Calculated properties

Compound	Space group	Method	Result
ordered TlIn0.5Ga0.5I2	#10	r²SCAN+rVV10	conduction-band effective mass along the [101] axis 0.28 mₑ; m_e* along b 0.32 mₑ; conduction-band effective mass along the [10−1] axis 0.34 mₑ
C15H11ClO	P-1	r²SCAN+rVV10	effective electron mass along a direction 12° from [010] 2.2 mₑ; conduction-band effective mass at 26° from the a axis 12 mₑ; electron effective mass along a direction 12° from [10−1] 24 mₑ
Na2AsBr5	C2	r²SCAN+rVV10	m_e* along b 0.19 mₑ; m_e* along c 15 mₑ
CaZnGe2N4	I-4	r²SCAN	electron eff. mass (ab plane) 0.22 mₑ; m_e* along c 0.21 mₑ
Rb3ZnBr5	Pnma	r²SCAN+rVV10	m_e* along b 0.35 mₑ; m_e* along c 0.40 mₑ; effective electron mass in the a direction 0.41 mₑ
Sr2LaBiO6	P21/c	r²SCAN	electron effective mass m_e* at 11° from the (001) normal 0.56 mₑ; m_e* along b 0.66 mₑ; conduction-band effective mass at 11° from the a axis 0.75 mₑ
InTcI6	#12	r²SCAN+rVV10	electron effective mass perpendicular to the bc plane 2.2 mₑ; m_e* along b 2.4 mₑ; m_e* along c 3.1 mₑ
Ni3Si2O5(OH)4	P31m	r²SCAN+U+rVV10	electron eff. mass (ab plane) 0.46 mₑ; m_e* along c 0.51 mₑ
LaMoBO6	#4	r²SCAN	m_e* along b 2.5 mₑ; electron effective mass along a direction 7° from [101] 18 mₑ
Ho2SiAt2	#166	r²SCAN+rVV10	electron eff. mass (ab plane) 0.22 mₑ; m_e* along c 5.5 mₑ
Sr2BiAmO6	#14	r²SCAN	m_e* along c 1.2 mₑ; m_e* along b 4.3 mₑ
TlPO3 (thallium metaphosphate)	#14	r²SCAN	electron effective mass along a direction 11° from [10−1] 0.36 mₑ; m_e* along b 0.75 mₑ; electron effective mass along a direction 30° from [101] 0.93 mₑ
Tl2ReBr2Cl4	#139	r²SCAN+rVV10	electron eff. mass (ab plane) 1.5 mₑ; m_e* along c 7.7 mₑ
HgC4N2H4Cl2	#74	r²SCAN+rVV10	effective electron mass in the a direction 2.0 mₑ; m_e* along b 2.2 mₑ; m_e* along c 18 mₑ
CsBaCrH6	#156	r²SCAN	electron eff. mass (ab plane) 1.5 mₑ; m_e* along c 1.2 mₑ
RbKAs2P	#69	r²SCAN+rVV10	m_e* along c 0.25 mₑ; effective electron mass in the a direction 1.1 mₑ; m_e* along b 1.5 mₑ